crystal & symmetry & case & functional & mean electron mass [electron masses] \\
\hline
beta-germanium(IV) bromide & - & under 1 GPa pressure & DFT (LDA) & 1.09 \\
SnGeBi4Te8 & - & sheet, +1.5% uniaxial strain in its plane, at right angles to a shortest lattice vector & DFT-PBE & 0.11 \\
PbZnNCl & P3m1, No. 156 & (0001) biaxial strain, ε = +3% & DFT (LDA) & 0.42 \\
lithium bromide & Fm$\bar{3}$m, No. 225 & at the lattice parameters of LiCl & DFT-PBE & 0.33 \\